DFT results

- trigonal CaVZnF₆ (space group P312, No. 149), +3.6% biaxial strain in the (0001) plane, other dimensions held: HSE06 lowest ω_opt(Γ) (< 0 if imaginary) 128.4 cm-1